First-principles data

AgCa₂Ge₂Si (Fmmm, no. 69) was studied in r²SCAN, where its formation energy equals -0.53 eV per atom.